Simulation summary

compound; case; theory; remark; quadrupole coupling C_Q of ¹⁷O [MHz]
InGaZnO4 (amorphous); "O atom (bonded to 1 In, 1 Ga and 1 Zn; 3.60 Å from the defect) at an O vacancy holding one H (charge -1; as H on metal; the missing O was bonded to 1 In, 2 Ga and 1 Zn; nearest metals Zn at 1.8 Å, Ga at 2.2 Å, Ga at 2.4 Å, In at 2.5 Å and Ga at 2.9 Å)"; HSE06 on r²SCAN geometries; "such values missed their lab check; a learned potential made the glass; it may ionize in a larger cell; metals trap two of the electrons, and in HSE06 such forms are almost never as stable as charge +1; includes a lasting rearrangement of the glass"; 6.02